{"formula": "(10-10) SnAs surface", "sg": "P63/mmc, hexagonal", "case": "10.3 Å film", "xc": "PBEsol", "surface formation energy [J/m^2]": 0.58}
{"formula": "(010) Sc6As5Se surface", "sg": "C2/m, monoclinic", "case": "17.2 Å film", "xc": "r²SCAN+rVV10+SOC", "remark": "doubtful: it includes the strain energy of another functional's geometry", "surface formation energy [J/m^2]": 1.75}
{"formula": "(10-10) Sr2Au3Ga6 surface", "sg": "P-62m, hexagonal", "case": "6.8 Å film", "xc": "r2SCAN", "surface formation energy [J/m^2]": 0.88}
{"formula": "(110) Hf3TaNi2 surface", "sg": "Fmm2, orthorhombic", "case": "6.6 Å film", "xc": "r2SCAN", "surface formation energy [J/m^2]": 2.32}
{"formula": "(010) RuBiSb surface", "sg": "P21/c, monoclinic", "case": "10.2 Å film", "xc": "PBEsol", "surface formation energy [J/m^2]": 1.18}
{"formula": "RuFeIr4", "sg": "Pmmm", "case": "(110) surface, 4.4 Å film", "xc": "LDA+SOC", "remark": "doubtful: it includes the strain energy of another functional's geometry", "surface formation energy [J/m^2]": 2.74}
{"formula": "CaSnO3", "sg": "R-3", "case": "(11-20) surface, 5.5 Å film", "xc": "HSE06", "surface formation energy [J/m^2]": 1.14}
{"formula": "TiV5", "sg": "Cmmm", "case": "(100) surface, 6.5 Å film", "xc": "HSE06", "remark": "doubtful: it includes the strain energy of another functional's geometry", "surface formation energy [J/m^2]": 2.50}
{"formula": "(100) SrRu2Ge2 surface", "sg": "I4/mmm, tetragonal", "case": "4.3 Å film", "xc": "PET-OMat-S (machine-learned potential)", "surface formation energy [J/m^2]": 1.43}
{"formula": "(100) PdAg3 surface", "sg": "Pmmn, orthorhombic", "case": "4.7 Å film", "xc": "PET-OMat-S (machine-learned potential)", "surface formation energy [J/m^2]": 0.86}
{"formula": "(10-10) AgAlS2 surface", "sg": "R-3m, rhombohedral", "case": "10.1 Å film", "xc": "HSE06", "remark": "doubtful: it includes the strain energy of another functional's geometry", "surface formation energy [J/m^2]": 1.12}
{"formula": "(010) Ca2SnSe4 surface", "sg": "Pbam, orthorhombic", "case": "17.5 Å film", "xc": "r²SCAN+SOC", "remark": "doubtful: it includes the strain energy of another functional's geometry", "surface formation energy [J/m^2]": 0.63}
{"formula": "Ru3Co", "sg": "P63/mmc", "case": "(0001) surface, 8.3 Å film", "xc": "WC", "remark": "doubtful: it includes the strain energy of another functional's geometry", "surface formation energy [J/m^2]": 2.86}
{"formula": "LaPdCd", "sg": "P-62m", "case": "(10-10) surface, 19.8 Å film", "xc": "PBEsol", "surface formation energy [J/m^2]": 1.19}
{"formula": "(110) ScHfCo2 surface", "sg": "P4/mmm, tetragonal", "case": "6.6 Å film", "xc": "r2SCAN", "surface formation energy [J/m^2]": 2.14}
{"formula": "(110) Mg5Ag4Cu surface", "sg": "P4/mmm, tetragonal", "case": "9.1 Å film", "xc": "SG4", "remark": "doubtful: it includes the strain energy of another functional's geometry", "surface formation energy [J/m^2]": 1.06}